* α-GaN, vacancy-Ge pair (V_Ga–Ge_Ga), charge -1, spin 1/2, about Cs symmetry, nucleus: Ga with 4 N at 1.95 to 1.96 Å, 2.94 Å from the atom with the most spin: PBEsol on HSE06 geometries CQ(⁶⁹Ga) 4.55 MHz, net spin within the atom's Voronoi cell -0.001 electrons